DFT results

Q: What does binary-encounter-Bethe (BEB) theory on Hartree-Fock orbitals with an ωB97M-V threshold give for gaseous BCl(OiPr) (name: chloro(isopropoxo)boron) (remark: not checked against measurements)?
A: The electron-impact ionization rate coefficient (Maxwellian electrons, kT = 2 eV) is 3.3e-16 m³/s, the electron-impact ionization rate coefficient (Maxwellian electrons, kT = 3 eV) is 2.4e-15 m³/s, the electron-impact ionization rate coefficient (Maxwellian electrons, kT = 5 eV) is 1.6e-14 m³/s and the electron-impact ionization rate coefficient (Maxwellian electrons, kT = 10 eV) is 8.6e-14 m³/s.

Task: estimate the r2SCAN result for a Zn atom (bonded to 3 O and 1 H; to 4 O without the defect; 1.73 Å from the defect) at an O vacancy holding one H (charge +1; as H on metal; the missing O was bonded to 1 In, 1 Ga and 1 Zn; nearest metals Ga at 1.6 Å, Zn at 2.1 Å, In at 2.5 Å, Zn at 3.0 Å and In at 3.6 Å) in InGaZnO4 (amorphous, low density, 5.24 g/cm³) (remark: such values missed their lab check; a learned potential made the glass).
Answer: quadrupole coupling C_Q of ⁶⁷Zn 32.1 MHz and field-gradient asymmetry η 0.27

Q: What does PBEsol give for polar orthorhombic (Pca21) HfO2 with Ce on 6.25% of the cation sites (clamped to the polar phase's (111) plane at +3% biaxial strain, in its own lowest orientation, one quasi-random Hf30Ce2O64 cell) (remark: not checked against measurements)?
A: The shortest edge of the pseudocubic cell is 5.115 Å, the middle edge of the pseudocubic cell is 5.119 Å and the longest edge of the pseudocubic cell is 5.317 Å.

Task: estimate the ωB97M-V//ωB97X-D3(BJ) result for the gas-phase DEA reaction PO2I + e⁻ → POI + O⁻ (remark: not checked against measurements).
Answer: thermochemical threshold energy at 0 K 3.49 eV

Task: estimate the HSE06 result for Sr on Hf's site in HfO2 [Pca21] (in its lowest form at each charge) (remark: not checked against measurements).
Answer: change in formation energy at a hydrostatic volume change of -1.5% (charge 0) 308 meV, change in formation energy at a hydrostatic volume change of +1.5% (charge 0) -305 meV, change in formation energy at -2% biaxial strain in the (001) plane (charge 0) 399 meV, change in formation energy at +2% biaxial strain in the (001) plane (charge 0) -393 meV, change in formation energy at -1% strain under uniaxial stress along [100] (charge 0) 80 meV and change in formation energy at +1% strain under uniaxial stress along [100] (charge 0) -79 meV

Task: estimate the harmonic transition-state theory on optB88-vdW//rev-vdW-DF2 result for N2H4(ads) → NH2NH(ads) + H(ads) on acetylacetonate-covered Ru(0001) (1.9 ligands/nm²) (1.59 nm² cell, acac: acetylacetonate) (remark: the same calculation in rev-vdW-DF2 missed its lab check on clean surfaces' barriers; the barrier may be far too high, as the path may not begin at the reactant's lowest pose).
Answer: log10 of the forward rate constant in s⁻¹ (200 °C) -0.1, log10 of the forward rate constant in s⁻¹ (300 °C) 2.4, log10 of the forward rate constant in s⁻¹ (400 °C) 4.1 and log10 of the backward rate constant in s⁻¹ (300 °C, per site at unit coverages) 1.8

Task: estimate the r²SCAN+rVV10 result for an inhibitor layer of chlorotrimethylsilane (bound by SiMe3Cl → SiC3H9* + Cl*) on clean Mo(110) (1.54 nm² cell, 0.7 molecules per nm²) (remark: its electronic state is in doubt).
Answer: fraction of the surface covered by the molecules' van der Waals spheres 0.28, diameter of the widest opening 7.9 Å and mean height of the molecules' top atoms above the surface 3.5 Å

Q: What does r2SCAN give for an O atom (bonded to 2 In and 1 Ga; to 2 In, 1 Ga and 1 Zn without the defect; 2.27 Å from the defect) at an O vacancy (charge +2; the missing O was bonded to 2 In, 1 Ga and 1 Zn; nearest metals Zn at 2.0 Å, In at 2.3 Å, In at 2.4 Å, Ga at 2.5 Å and Ga at 2.7 Å) in non-crystalline In–Ga–Zn oxide with [In]:[Ga]:[Zn] = 4:2:3 (remark: such values missed their lab check; a learned potential made the glass)?
A: The quadrupole coupling C_Q of ¹⁷O is 5.18 MHz and the field-gradient asymmetry η is 0.26.

Task: estimate the RPBE result for a single Au adatom at a type-A step edge (square microfacet) of Al(111).
Answer: energy at the step's foot relative to the terrace -0.564 eV

Task: estimate the r²SCAN+rVV10 result for the reaction O-H* + (O)2Si(SiCl3)Cl* → (O)3Si(SiCl3)* + HCl (later ligand exchange; following O-H* + Si2Cl6 → O-Si(SiCl3)Cl2* + HCl and then O-H* + O-Si(SiCl3)Cl2* → (O)2Si(SiCl3)Cl* + HCl; the grafted Si is bonded to two O of the surface; SiCl3 = trichlorosilyl) on a-SiO2 surface, OH coverage 4.1 nm⁻² (1.45 nm² cell) (remark: may be largely strain; one patch of a glass that a learned potential made).
Answer: zero-point correction to the reaction energy (to the separated products) -0.14 eV

Q: What does LAK on r²SCAN geometries give for an O atom (bonded to 2 In and 1 Ga; 3.55 Å from the defect) at an O vacancy (charge 0; the missing O was bonded to 3 In; nearest metals In at 1.8 Å, In at 2.2 Å, In at 2.3 Å, In at 2.8 Å and Ga at 3.8 Å) in amorphous In-Ga oxide (In:Ga = 3:1) (remark: such values missed their lab check; a learned potential made the glass; the sign means little, as η is near 1)?
A: The quadrupole coupling C_Q of ¹⁷O is 3.10 MHz.

Q: What does transition-state theory on ωB97M-V//r²SCAN+rVV10 give for the reaction O-H* + Zr(NMe2)4 → O-Zr(NMe2)3* + HNMe2 (Zr(NMe2)4 = tetrakis(dimethylamido)zirconium) at a full inhibitor layer of bis(dimethylamino)dimethylsilane (bound by SiMe2(NMe2)2 + H* → SiC4H12N* + C2H7N; 2.3 per nm²), less one molecule per cell, on hydroxylated monoclinic ZrO2(-111), with 4.5 bridging OH per nm² (1.33 nm² cell, gas at 10 Pa) (remark: not checked against measurements; with estimated vibrations)?
A: The log10 of the net rate per site in s⁻¹, ignoring competing reactions (150 °C) is 4.2, the log10 of the net rate per site in s⁻¹, ignoring competing reactions (250 °C) is 4.1 and the log10 of the net rate per site in s⁻¹, ignoring competing reactions (350 °C) is 4.1.

Task: estimate the r2SCAN result for the substitutional-interstitial F-O pair (F on the Cu site) in Cu [Fm-3m] (108-site supercell, 3.26 Å apart, sharing 1 host neighbour, O beside 6 Cu).
Answer: change in the relaxation volume on pairing 1.0 Å³, largest displacement of a host atom 0.32 Å, Bader charge of F -0.76 e, shortest F-Cu distance 2.17 Å, displacement of F off the lattice site 0.67 Å and Bader charge of O -1.14 e

Q: What does PBEsol ΔSCF on HSE06 geometries give for a C atom (bonded to 1 N at 1.54 Å and 3 Si at 1.90 to 1.94 Å; bonded to the added N; 3.7 Å into the 4H-SiC from the interface at the Si face (0001) of 4H-SiC) at a C vacancy with 3 N in place of 3 Si beside it (charge -3; 3.8 Å into the 4H-SiC from the interface at the Si face (0001) of 4H-SiC) in a stack of SiO2/4H-SiC stack with (0001) and (000-1) interfaces (remark: atoms' shifts narrowly missed their lab check; one small model of the interface; includes a wider rearrangement of the stack; atoms move off their sites)?
A: The core-level C 1s binding-energy shift (relative to the same atom without the defect) is 0.38 eV, the initial-state part of the C 1s shift (relative to the same atom without the defect) is 0.43 eV and the final-state (screening) part of the C 1s shift (relative to the same atom without the defect) is -0.05 eV.

Task: estimate the RPBE-D3//r²SCAN+rVV10 result for TaF5 adsorbed on the clean, buckled-dimer Si(100)-p(2×2) surface (coverage 0.85 per nm², intact) (remark: the same calculation in r2SCAN+rVV10 missed its lab check; partly dissociated, with a bond stretched by over 18%; counts from the monomer, though the vapour can be largely dimers).
Answer: adsorption energy (negative if bound) -1.29 eV

Task: estimate the LC-ωPBE-D3(BJ)/SMD//B3LYP-D4 result for the aqueous oxidation of the Si-Si bond of SiH2-SiH2 in the ring SiH2(SiH2)3 (a cluster model of amorphous silicon) by H2O2 (3 further explicit waters, etchant at 1 mol/L, one-step oxidation) (remark: this method missed its lab check; the change with temperature is unreliable).
Answer: log10 of the Eyring rate per bond in s⁻¹ (80 °C, 1 mol/L of etchant) -8.9

Task: estimate the B2GP-PLYP-D3(BJ)//ωB97X-D3(BJ) result for the gas-phase dissociative electron attachment e⁻ + SiMe3(OiPr) → SiMe2(OiPr) + CH3⁻ (remark: not checked against measurements).
Answer: thermochemical threshold energy at 0 K 3.93 eV

Q: What does r²SCAN on r²SCAN+rVV10 geometries give for a C atom (bonded to 2 H, C and Al) of intact adsorbed AlEt3 on clean Ir(111) (coverage 0.98 per nm²) (remark: partly dissociated, with a bond stretched by over 18%)?
A: The Bader charge of C (ground state) is -0.65 e, the Bader charge of C (with the core hole, counting its charge) is -1.29 e and the adsorbate's gain of Bader electrons with the core hole (which overstates the charge transfer) is 0.53.

Task: estimate the r²SCAN+rVV10 result for an isolated Co atom on suspended single-layer h-BN containing a V_B, strained 4% biaxially in tension (where it lands) (remark: this method missed its lab check).
Answer: distance from the sheet's mid-plane 0.04 Å

Task: estimate the optB88-vdW//rev-vdW-DF2 result for the reaction chain-C6* → CCCCC* + C* on Si-terminated PtSi(011) (axes b < a < c) (chain-C6: a chain of bare carbon atoms) (remark: not checked against measurements).
Answer: reaction energy (each species adsorbed separately) 1.82 eV

Q: What does binary-encounter-Bethe (BEB) theory on Hartree-Fock orbitals with an ωB97M-V threshold give for gaseous Si(NsBu2) (name: (di-sec-butylamido)silicon) (remark: not checked against measurements)?
A: The electron-impact ionization rate coefficient (Maxwellian electrons, kT = 2 eV) is 2e-15 m³/s, the electron-impact ionization rate coefficient (Maxwellian electrons, kT = 3 eV) is 9.2e-15 m³/s, the electron-impact ionization rate coefficient (Maxwellian electrons, kT = 5 eV) is 4.3e-14 m³/s and the electron-impact ionization rate coefficient (Maxwellian electrons, kT = 10 eV) is 2e-13 m³/s.

Task: estimate the r²SCAN on r²SCAN+rVV10 geometries result for the adsorbed product of the step Mo(CO)6 → Mo(CO)5* + CO on β-Si3N4(0001) surface with 6.0 NH2 and 6.0 NH groups per nm² (coverage 0.67 per nm²) (remark: the product may have lower forms).
Answer: shift of the vacuum level by the adsorbate (relative to the adsorbate-free surface) 1.34 eV

Task: estimate the r²SCAN+rVV10 result for monolayer MoS2, after replacing 11.5 S per nm² by Cl (1.40 nm² cell).
Answer: highest occupied level of the slab (relative to vacuum) -4.64 eV and lowest unoccupied level of the slab (relative to vacuum) -3.86 eV

Q: What does r²SCAN molecular dynamics give for one impact of a neutral 5 eV Ar atom on (0001)-oriented graphite (incident at 60° from the normal, on a line that passes 1.62 Å from C at the top and 0.99 Å from C at the top, slab at 0 K, depths below the host's highest atom, negative above it) (remark: the total energy wasn't well conserved; one trajectory, not a mean)?
A: The kinetic energy of the slab (at 1.3 fs) is 0.00 eV, the kinetic energy of the slab (at 15.6 fs) is 0.01 eV, the kinetic energy of the slab (at 28.6 fs) is 0.03 eV, the kinetic energy of the slab (at 41.6 fs) is 0.08 eV, the kinetic energy of the slab (at 57.2 fs) is 0.30 eV and the kinetic energy of the slab (at 72.8 fs) is 0.48 eV.